{"compound": "V5Ru2", "space_group": "C2/m", "system": "(100) slab, 9.3-Å-thick slab", "method": "HISS", "remark": "doubtful: it includes the strain energy of another functional's geometry", "γ_surf [J m-2]": 3.60}
{"compound": "CaZnGe", "space_group": "P-6m2", "system": "(11-20) surface, 8.4 Å film", "method": "PBEsol", "γ_surf [J m-2]": 1.11}
{"compound": "C14 Laves phase ScTc2", "space_group": "P63/mmc", "system": "(10-10) surface, 13.5 Å film", "method": "LDA", "remark": "doubtful: it includes the strain energy of another functional's geometry", "γ_surf [J m-2]": 2.60}
{"compound": "Zr5Ag", "space_group": "P4/mmm", "system": "(101) surface, 12.2 Å film", "method": "HISS", "remark": "doubtful: it includes the strain energy of another functional's geometry", "γ_surf [J m-2]": 1.84}
{"compound": "Ca5PdAg4", "space_group": "P4/mmm", "system": "(110) slab, 10.2-Å-thick slab", "method": "PET-OMAD-S (machine-learned potential)", "γ_surf [J m-2]": 0.59}
{"compound": "CaZnSi", "space_group": "P63/mmc", "system": "(11-20) surface, 10.4 Å film", "method": "r2SCAN+rVV10", "γ_surf [J m-2]": 1.40}
{"compound": "CrCo5", "space_group": "C2/m", "system": "(100) slab, 11.0-Å-thick slab", "method": "MEAM (force field)", "γ_surf [J m-2]": 2.01}
{"compound": "Zr2CoSi2", "space_group": "C2/m", "system": "(010) surface, 3.8 Å film", "method": "HSE06", "remark": "doubtful: it includes the strain energy of another functional's geometry", "γ_surf [J m-2]": 2.53}
{"compound": "Pb2SeTe", "space_group": "P2/m", "system": "(110) slab, 11.5-Å-thick slab", "method": "WC", "remark": "doubtful: it includes the strain energy of another functional's geometry", "γ_surf [J m-2]": 0.51}
{"compound": "NaNiO2", "space_group": "Pmmn", "system": "(010) slab, 6.8-Å-thick slab", "method": "PET-OMat-S (machine-learned potential)", "γ_surf [J m-2]": 0.35}
{"compound": "Au3AgCu2", "space_group": "P4/mmm", "system": "(110) surface, 8.0 Å film", "method": "PET-OMat-S (machine-learned potential)", "γ_surf [J m-2]": 1.01}
{"compound": "HfNi2Te3", "space_group": "C2/m", "system": "(001) slab, 21.3-Å-thick slab", "method": "MACE-MPA-0 (machine-learned potential)", "γ_surf [J m-2]": 0.37}
{"compound": "Sc2Pd2Ga", "space_group": "Immm", "system": "(001) slab, 11.5-Å-thick slab", "method": "PBEsol", "γ_surf [J m-2]": 1.41}
{"compound": "Cr", "space_group": "Im-3m", "system": "(311) surface, 6.4 Å film", "method": "r2SCAN", "γ_surf [J m-2]": 3.98, "observed": "Cr (bcc, Im-3m): mean surface energy = 2.32 J/m² (best value, extrapolated to 0 K)"}
{"compound": "FeCoNi3", "space_group": "I4mm", "system": "(100) slab, 3.7-Å-thick slab", "method": "PET-OMat-S (machine-learned potential)", "γ_surf [J m-2]": 2.42}
{"compound": "K2ThAu2Te4", "space_group": "C2/m", "system": "(100) slab, 8.1-Å-thick slab", "method": "revTPSS", "remark": "doubtful: it includes the strain energy of another functional's geometry", "γ_surf [J m-2]": 0.17}